First-principles data

| compound | symmetry | system | theory | work function [eV] |
|---|---|---|---|---|
| tetragonal Y<sub>2</sub>Pt<sub>2</sub>In intermetallic | P4/mbm, No. 127 | (100)-oriented surface, 7.7-Å-thick slab | DFT (r2SCAN) | 3.30 |
| tetragonal SrPd<sub>2</sub>Ge<sub>2</sub> (strontium palladium germanide) | I4/mmm, No. 139 | (100)-oriented surface, 4.4-Å-thick slab | r2SCAN+rVV10 | 3.72 |